{"compound": "CdSn3O4", "space_group": "Cm", "method": "rev-vdW-DF2", "mean distance from the Cd site to its 5 nearest neighbours [Å]": 2.429}